Computed values

* sphalerite-type cadmium selenide: HSE06@PBE calculated E_gap 1.3 eV; vs measured: band gap = 1.7 eV (sphalerite, 300 K, direct)
* indium aluminum gallium telluride In10AlGaTe12, atomically thin sheet: HSE06@PBE (remark: doubtful) electron affinity (EA) 3.7 eV
* Pd2PtNi3Ge2Si (space group Pm, monoclinic): DFT-PBEsol mean atomic volume 13 A^3/atom
* chalcopyrite-type zinc germanium phosphide: DFT-PBEsol calculated density 4.212 g/cm^3, nearest-neighbor distance averaged over all atoms 2.336 Å, unit-cell parameter a 5.426 Å, lattice constant c 10.71 Å, mean bond length at the Ge site for 4-fold coordination 2.333 Å; vs measured: density = 4.12 g/cm³ (single crystal), a = 5.46, c = 10.75 Å (CuFeS2 type)